Calculated properties

[r²SCAN on r²SCAN+rVV10 geometries] TiO2(001) (anatase, hydroxylated, terminal OH at 4.7 nm⁻²), surface O atom (bonded to 2 Ti, and to Si of the adsorbate; 0.9 Å below the adsorbate-free surface's top heavy atom) beside intact adsorbed Si(nPr)(OMe)3, coverage = 0.78/nm2 (remark: the real surface's full reconstruction is left out): Bader charge of O (ground state) = -1.37 e, Bader charge of O (with the core hole, counting its charge) = -0.84 e
[RPBE//rev-vdW-DF2] the reaction SiH2(CH3)2* → SiH(CH3)2* + H* on Co(0001) (remark: not checked against measurements): reaction energy (each species adsorbed separately) = -1.14 eV
[HSE06 hybrid DFT] α-quartz O2Si, Hf_Si-B_Si associate, charge 0, spin 1/2, about C1 symmetry, nucleus: O with 1 B at 1.48 Å and 1 Hf at 2.03 Å, with the most spin: isotropic ¹⁷O hyperfine coupling a = -57.0 MHz, axial ¹⁷O hyperfine coupling b (A∥ = a + 2b) = -90.1 MHz, quadrupole coupling eQVzz/h of ¹⁷O = -9.27 MHz, field-gradient asymmetry η = 0.58, net spin on the atom (in its Voronoi cell) = 0.572 electrons, net s spin on the atom (in its PAW sphere) = 0.011 electrons
[PBEsol on r²SCAN geometries] NbSi2 (P6222, #180), point defect Ca_Si (remark: not checked against measurements): solution energy (against bulk Ca and bulk Si) = 3.47 eV
[PBEsol on rescaled r²SCAN geometries] Re (P63/mmc), free-standing 1.12 nm thick (0001) film, 5 atomic layers (remark: this method missed its lab check on elements' work functions): work function = 5.09 eV
[RPBE//rev-vdW-DF2] reaction N2H4* → 2 NH2* on Ru(10-15) precovered with 1.2 chd per nm², 1.69 nm² cell, chd: 1,3-cyclohexadiene (remark: any barrier to entering the layer is left out): energy of the transition state relative to the gas-phase reactant = -0.60 eV
[PBEsol on r²SCAN geometries] Y interstitial in a-W50Si20N30, inserted into the largest voids, then relaxed, average over sites (remark: not checked against measurements; a learned potential made the glass; an estimate, as the glass settled further at some sites): solution energy (against bulk Y) = -1.49 eV
[r²SCAN+rVV10] single Zr adatom on monolayer h-BN: distance to the nearest N atom (at its lowest site) = 2.58 Å, height above the clean surface's outermost atom (at its lowest site) = 2.20 Å, Bader charge (at its lowest site) = 0.41 e, magnitude of its Hirshfeld spin moment (at its lowest site) = 3.11 μB
[r²SCAN+rVV10] N-doped monoclinic Hf0.5Zr0.5O2 (P21/c) with N on 3.12% of anion sites and charge-compensating vacancies on 1.56% of O sites, polar-phase (111) in-plane lattice, ε_∥ = +2%, this phase in its lowest-energy epitaxial orientation, single quasirandom Hf16Zr16O61N2 supercell: effective coordination number of N = 3.8, mean bond length of N = 2.118 Å
[HISS] wurtzite AlN (P63mc, #186), V_Al-C_N associate, M_tot = 0 μ_B at q = 0, M_tot = 1 μ_B at q = -1, metastable state at q = -1 (remark: it has rearranged away from the named sites; one charge is never the lowest (negative U); the same atoms are lower as another defect; this method missed its lab check): transition level above valence band (0/-1) = 4.54 eV, transition level below conduction band (0/-1) = 2.08 eV
[r2SCAN meta-GGA] monoclinic HfO2 (P21/c), Te on O's site, charge +2, on the O site with 3 Hf at 2.04 to 2.14 Å, atom: Te with 3 O at 2.17 to 2.78 Å and 8 Hf at 2.60 to 3.47 Å, part of the defect: Bader charge of Te (ground state) = 0.16 e
[RPBE//rev-vdW-DF2] AlH(CH3)2* → AlH(CH3)* + CH3* on Cl-precovered (6.6 nm⁻²) Al/Co-terminated CoAl(110), surface cell area 0.91 nm² (remark: this method puts whole depositions too far uphill; a bond is so stretched that an adsorbate may be little more than its pieces; an adsorbed state may be short-lived): reaction energy (each species adsorbed separately) = -0.13 eV
[TASK on r²SCAN geometries] Si3Ge (P-4m2) doped with bismuth to 1.9×10²⁰ cm⁻³ (1.56% of the germanium sites), ordered alloy, periodically repeated neutral dopants, lattice constants fixed at the undoped r2SCAN values, no SOC (remark: the same calculation in HSE06 missed its lab check; the sampled k-points may miss some valleys): Fermi level above the valence band edge = 0.944 eV, optical effective mass of the electrons = 0.448 m_e, unscreened plasma energy = 0.762 eV
[r2SCAN meta-GGA] wurtzite GaN with Be on 16.7% of the cation sites and Ti on 16.7% of the cation sites, stress-free, one quasi-random Ga32Be8Ti8N48 cell, lowest unconstrained path found for polarization reversal in 48 formula units (remark: not checked against measurements): switching barrier = 88.2 meV per formula unit
[r2SCAN meta-GGA] non-crystalline In-Zn oxide of metal composition In:Zn = 2:1, O atom (bonded to 3 In at 2.03 to 2.13 Å), undefected host, quenched structure no. 6 (remark: such values missed their lab check; a learned potential made the glass): quadrupole coupling C_Q of ¹⁷O = 4.86 MHz, field-gradient asymmetry η = 0.58
[DFT (PBEsol)] otherwise hydrogen-covered silicon (111) face, band of the antisymmetric Si-H stretch of SiH3 bonded to Si (4 modes per cell) at the reacting site after the step Si2H6(g) → SiH3* + SiH3* (at two neighbouring top atoms (bare Si and bare Si)), cell area 1.2 nm² (remark: not checked against measurements; the product may have lower forms; rough, from few k-points): infrared intensity (per cell, summed over both in-plane directions) = 430 km/mol
[DFT (PBEsol)] bare Mo(110), band of the Mo-C stretch of C bonded to three Mo, O and Ru (one mode per cell) at the reacting site after the step Ru(dmbd)(CO)3 → Ru(dmbd)(CO)2* + CO* (dmbd = 2,3-dimethylbutadiene), 1.1 nm² cell (remark: such values missed their lab check in r2SCAN+rVV10; the product may have lower forms): harmonic wavenumber = 474 cm-1
[optB88-vdW//rev-vdW-DF2] SiBr adsorbed on the Si-terminated Mo3Si(110) surface precovered with 17.7 Si atoms/nm², surface cell area 1.35 nm² (remark: the same calculation in rev-vdW-DF2 missed its lab check on clean surfaces; the surface itself rearranges; the search may have missed a lower arrangement of the layer): formation energy (against SiH4(g), HBr(g) and H2(g)) = -1.49 eV, change in adsorption energy from the clean surface (positive if weaker) = 0.00 eV
[ωB97M-V//ωB97X-D3(BJ)] gas-phase dissociation Sc(NEtMe)2(OH)⁺ (rearranged) → Sc(NEtMe)2 + OH⁺ (remark: not checked against measurements): dissociation energy at 0 K = 11.74 eV
[r²SCAN+rVV10] GaN(0001) surface precovered with 3/4 ML OH and 1/4 ML H2O atop Ga, with 3.8 HF per nm² then adsorbed, removal of one surface atom as GaF3(g), 1.05 nm² surface cell (remark: not checked against measurements; a rebuilt layer, which a real surface needn't reach; an upper bound; the polar slab has an unscreened field; the starting surface has a lower form): removal energy (at the easiest site found, with any ligands taken from the surface) = 4.28 eV
[r²SCAN + T-matrix and Boltzmann transport] zinc-blende GaSb (F-43m), Mn on Ga's site, charge -1, 5 unpaired electrons, no free-carrier scattering, 1e20 defects/cm³ (remark: this method missed its lab check on dopants that give free carriers; the defect's scattering is probably a little low; leaves out scattering by the defect's spin or reorientation): mean phonon-defect scattering rate from the force-constant change alone (0.5 THz) = 0.082 ns⁻¹, mean phonon-defect scattering rate from the force-constant change alone (1 THz) = 2.4 ns⁻¹, mean phonon-defect scattering rate from the force-constant change alone (1.5 THz) = 42 ns⁻¹, mean phonon-defect scattering rate from the force-constant change alone (2 THz) = 31 ns⁻¹, mean phonon-defect scattering rate from the force-constant change alone (3 THz) = 2.5 ns⁻¹
[r2SCAN meta-GGA] an extra Ag atom in amorphous Ga2O3, charge +1, mean over cells (remark: a learned potential made the glass): Bader charge of Ag (at the transition state of migration) = 0.55 e, net spin moment (at the transition state of migration) = 0.0 μB, distance from Ag to its nearest atom (at the transition state of migration) = 2.15 Å, strain energy of the glass (at the transition state of migration) = 2.26 eV
[HISS] interstitial H atom close to the interface of HfO2/SiO2 with Si0.5Ge0.5(001) pseudomorphically strained to Si, in amorphous SiO2, 1.3 Å from interface 1, where the upper (001) face of Si0.5Ge0.5 meets SiO2, in charge state +1 bonded to 1 Si, in charge state -1 to 1 Si (remark: one site in one model; its rebonding leaves an atom further out short of a bond; not converged with the cell's size; the same calculation in HSE06 missed its lab check): transition level above valence band of Si0.5Ge0.5 (+1/-1) = 0.02 eV
[r2SCAN meta-GGA] amorphous In-Zn oxide (In:Zn = 1:2), In atom (bonded to 5 O at 2.09 to 2.20 Å), defect-free, quenched sample 3 (remark: such values missed their lab check, which had only other elements; a learned potential made the glass): quadrupole coupling C_Q of ¹¹⁵In = 273 MHz, field-gradient asymmetry η = 0.41
[r²SCAN with HSE06 band edges + a polaron self-interaction correction] MgSe8Zn7 (F-43m, #216), point defect Cu_Zn, ordered compound, not a random alloy, Wyckoff site 4b, 4 × Se at d_avg = 2.47 Å (remark: less sure for a partly filled d or f shell; the host's gap may be too narrow; this method missed its lab check): transition level above valence band (0/-1) = 1.22 eV, transition level below conduction band (0/-1) = 1.28 eV
[r2SCAN meta-GGA] amorphous In-Ga oxide (In:Ga = 1:1), O atom (bonded to 2 In and 1 Ga; 3.08 Å from the defect) at interstitial H (charge +1; as a hydroxyl; nearest metals Ga at 2.4 Å, In at 2.6 Å, In at 2.6 Å, In at 2.7 Å and In at 2.9 Å) (remark: not checked against measurements; a learned potential made the glass; without the cell's charged background, about 0.2 eV higher per unit of positive charge; with the core hole its sign may differ): initial-state O 1s binding-energy shift (relative to its element's mean in the defect-free film) = -0.11 eV, initial-state O 1s binding-energy shift (relative to the same atom without the defect) = 0.07 eV
[r²SCAN-D4/SMD//B3LYP-D4 with no outer waters] [Ru(C6H5N3)(H2O)5]³⁺ + C6H5N3 ⇌ [Ru(C6H5N3)2(H2O)4]³⁺ + H2O in water, ligand, in any protonation state: benzotriazole (remark: the same calculation in ωB97M-V/SMD missed its lab check; the method's mean absolute error on like measurements is 10.1 log units): log10 of the binding constant at 25 °C = 8.6
[LAK on r²SCAN geometries] a-InGaZnO (In:Ga:Zn = 4:1:1), O atom (bonded to 4 In; 3.57 Å from the defect) at an O vacancy (charge +2; the missing O was bonded to 3 In and 1 Ga; nearest metals Ga at 2.3 Å, In at 2.6 Å, In at 2.6 Å, In at 2.6 Å and Zn at 2.7 Å) (remark: such values missed their lab check; a learned potential made the glass): quadrupole coupling C_Q of ¹⁷O = 2.60 MHz
[LC-ωPBE-D3(BJ)/SMD//B3LYP-D4] In(OH)2(H2O)-SbH2 + H2O2 reaction in water (In–Sb bond oxidation, cluster model of InSb), 3 more waters included explicitly, 1 mol dm⁻³ etchant, oxidation proceeds stepwise (remark: this method missed its lab check; includes the metal's uptake of water; the metal may hold too few waters): Gibbs energy of the second transition state relative to the separated reactants (Sb-O forms, In-Sb breaks, O-O breaks and H transfer, 25 °C) = 127.0 kJ/mol
[HSE06 hybrid DFT] zinc-blende GaAs (F-43m), Sb on Ga's site, net spin 0 μB at charge +2 and 1 μB at charge +1 (remark: such energies were too low in their lab check): vertical emission energy if radiative (electron capture at charge +2) = 0.39 eV, vertical photoionization energy (electron release from charge +1) = 0.75 eV, vertical emission energy if radiative (hole capture at charge +1) = 0.60 eV, vertical photoionization energy (hole release from charge +2) = 0.96 eV
[optB88-vdW//rev-vdW-DF2] Pt(CH2CHCH2)2/PtSi(011) (b < a < c setting, Si-terminated) with 17.7 Pt/nm² preadsorbed, surface cell area 1.58 nm² (remark: the same calculation in rev-vdW-DF2 missed its lab check on clean surfaces; the surface itself rearranges): adsorption energy (negative if bound) = -3.36 eV
[RPBE//rev-vdW-DF2] cleavage of Al(CH3)2Cl* into Al(CH3)2* + Cl* on a RuAl(100) slab terminated by Al and pre-covered by 2.5 acac per nm², 1.61 nm² cell, acac: acetylacetonate (remark: the saddle has no imaginary mode on a rigid slab): activation barrier from the adsorbed reactant = 0.87 eV